Formula	Symmetry	Theory	Result
NiPdP	P4/nmm, no. 129	DFT-r2SCAN	average partial charge on nickel by Bader partitioning 0.19 e; average partial charge on palladium by Bader partitioning 0.07 e; average partial charge on phosphorus by Bader partitioning -0.25 e
Nb4Ni4Si7	I4/mmm	DFT-r2SCAN	average partial charge on niobium by Bader partitioning 0.98 e; average partial charge on nickel by Bader partitioning -0.62 e; average partial charge on silicon by Bader partitioning -0.20 e
NaCaMgCrSi<sub>4</sub>O<sub>12</sub>	C2, no. 5	r²SCAN+U	average partial charge on sodium by Bader partitioning 0.89 e; average partial charge on calcium by Bader partitioning 1.63 e; average partial charge on magnesium by Bader partitioning 1.77 e; average partial charge on chromium by Bader partitioning 1.95 e; average partial charge on silicon by Bader partitioning 3.32 e; average partial charge on oxygen by Bader partitioning -1.63 e
MnScCl<sub>5</sub>	C2/c, no. 15	r²SCAN+U+rVV10	average partial charge on manganese by Bader partitioning 1.44 e; average partial charge on scandium by Bader partitioning 2.03 e; average partial charge on chlorine by Bader partitioning -0.69 e